DFT results

Crystal; Space group; System; Method; Remark; Work function [eV]
Au3GaSn (010); P2_1/m, monoclinic; 4.2 Å thin film; DFT (r2SCAN); -; 4.48
NbPtSi (001); Pnma, orthorhombic; 14.7 Å thin film; r2SCAN+rVV10; -; 4.61
MoNi2Si2; P4/mbm; (100) surface, 10.1 Å film; DFT (PBEsol); -; 5.21
SrNi4P2 (110); Cmmm, orthorhombic; 14.9 Å thin film; SG4; -; 4.37
ScZrSnC; P63mc; (10-10) surface, 11.6 Å film; hybrid DFT (HSE06); -; 3.30
TaMoTe4; -; sheet; optPBE-vdW; -; 5.06
CoZnSn; -; (100) film, thickness: approx. 10 Å, indexing: ordered cell, substitution: Fe for outermost Co; DFT (r2SCAN); doubtful; 4.40
MgSc2Fe; P4/mmm; (110) surface, 11.0 Å film; DFT (PBEsol); -; 3.73